Computed values

Task: estimate the r2SCAN result for the (11-20) surface of CaGaGeH (P3m1) (4.2 Å film).
Answer: E_vac − E_CBM 3.4 eV

Task: estimate the PBE result for an antimony substitutional on tin (site 2 of 4) in Pb2Sn4S3Se3 (#6) (12.5% Sb doping).
Answer: lattice parameter along the a axis 7.364 angstrom, b-axis length 4.280 angstrom, lattice parameter c 10.37 angstrom, average distance from the dopant site to its 6 nearest neighbors 2.931 angstrom and relative change in volume per atom -0.621 %

Q: What does PBE+D3 give for Pb substituting for Ga (site 2 of 3) in Ga3Al5N8 (P3m1) (11.1% Pb)?
A: The total magnetic moment per cell is 0.920 μB and the maximum site-projected spin moment is 0.221 μB.

Q: What does r2SCAN give for the MgCd2O3 (11-20) surface (#156) (8.7 Å thick film)?
A: The E_vac − E_CBM is 4.4 eV.

Task: estimate the PBEsol result for the In2Ga2AlP5 (11-20) surface (#160) (4.0 Å thick film).
Answer: calculated min. direct gap 1.995 eV

Q: What does RPBE give for the SiO2 (100) surface (#33) (10.2 Å thick film) (remark: doubtful: it includes the strain energy of another functional's geometry)?
A: The surface energy γ is 1.8 J/m2.
In experiments on SiO2 (phase not stated), the mean surface energy is 0.2577 J/m² (powder, filler surface in air, sum of dispersion and polar components, gravimetric wetting measurement).

Task: estimate the PBE result for a neutral S vacancy in TlAlSSe (R3m) (28-atom cell, from the pure elements) (remark: doubtful: it includes the strain energy of another functional's geometry).
Answer: defect formation energy 2.5 eV

Task: estimate the PBE result for the Fe3PtNi2 (100) surface (#65) (5.5 Å thick film).
Answer: vacuum work function 4.8 eV

Q: What does PBEsol give for the scheelite-type PbWO4 (001) surface (11.9 Å thick film)?
A: The surface energy γ is 0.3 J/m2.

Task: estimate the PBEsol result for a sodium substitutional on zirconium in ZrTiMoSi6 (#3) (1/4 substitution).
Answer: average DOS within approximately ±0.4 eV of the Fermi level 0.343 states/eV per atom

Q: What does PBEsol give for the Ti4NbN5 (001) surface (#71) (15.0 Å thick film)?
A: The vacuum work function is 3.1 eV.

Q: What does PET-OMAD-S (machine-learned potential) give for Ru3Cu (#187)?
A: The K_0 is 257 GPa.

Task: estimate the optB88-vdW result for a neutral missing germanium atom (site 4 of 4) in Ge4SSe2Te (#160) (32-atom host supercell).
Answer: calculated largest spacing between adjacent energy levels near the Fermi level 0.653 eV and calculated energy gap between occupied and unoccupied states 0.000 eV

Task: estimate the PBEsol result for the CoCu (11-20) surface (#187) (6.2 Å thick film).
Answer: average DOS within approximately ±0.2 eV of the Fermi level 1.087 states/eV per atom, spin polarization ratio near the Fermi energy -73.79 % and maximum site-projected spin moment 1.853 μB

Task: estimate the r2SCAN result for the Y2Re2AlSb (010) surface (#38) (8.4 Å thick film).
Answer: surface energy γ 1.7 J/m2

Task: estimate the revPBE+D3(BJ) result for the cubic AlAs (110) surface (4.0 Å thick film).
Answer: E_vac − E_CBM 3.7 eV
Experiment gives AlAs (F-43m) an electron affinity of 3.5 eV (300 K).

Q: What does HSE06 give for Cu2In2SSe3 (#5)?
A: The calculated band gap is 0.8 eV.
When CuInS0.5Se1.5 (alloy, I-42d) is measured, the band gap is 1.0 eV (film, spray pyrolysis).

Q: What does PBE give for a neutral missing oxygen atom (site 3 of 6) in Ba3HfTi2O9 (#25) (pure-element reservoirs, 30-atom supercell)?
A: The defect formation energy is 5.5 eV.

Task: estimate the HSE06@PBE result for a sheet of SnHfO3 (#148) (1-layer).
Answer: ionization energy 6.2 eV

Task: estimate the MACE-MPA-0 (machine-learned potential) result for Cd2YBiO4Br2 (#6).
Answer: mean atomic volume 23 Å³ per atom

Q: What does PBE+D3(BJ) give for a sheet of Sn2GeS2Se3Te (remark: doubtful)?
A: The average DOS within approximately ±0.4 eV of the Fermi level is 0.183 states/eV per atom.

Task: estimate the PET-MAD-S 1.6+D3(BJ) (machine-learned potential) result for the Na6SbBi (11-20) surface (#187) (8.0 Å thick film).
Answer: surface energy γ 0.5 J/m2

Q: What does optB88-vdW give for NbW2MoSe8 (#44) (remark: doubtful)?
A: The average DOS within approximately ±0.4 eV of the Fermi level is 0.296 states/eV per atom.

Q: What does PBEsol give for L12 Ag3Au?
A: The crystal density is 12.95 g/cm^3, the ⟨d_NN⟩ is 2.868 angstrom, the lattice parameter along the a axis is 4.056 angstrom, the mean Ag–neighbor distance (12 nearest neighbors) is 2.868 angstrom and the mean Au–neighbor distance (12 nearest neighbors) is 2.868 angstrom.